Calculated properties

At the PET-OMAD-S (machine-learned potential) level, Au3InSb2 in Cmcm shows a volume per atom of 23 Å³/atom.

According to PET-OMat-S (machine-learned potential), Sc₃SiS₂ in Immm has a volume per atom of 19 Å³/atom.